Simulation summary

cubic perovskite SrSiO₃, +3% uniaxial deformation along [110], cell otherwise fixed
functional: r2SCAN meta-GGA
ΔE vs. the undeformed cell: 12.47 meV/atom
stress along the uniaxial loading direction (positive for tension): 13.46 GPa

Ag2AsS3 [Imm2], -1.5% biaxial strain in the (100) plane
functional: optB88-vdW
ΔE vs. the undeformed cell: 2.239 meV/atom
average of the two in-plane principal stresses (tension taken as positive): -1.027 GPa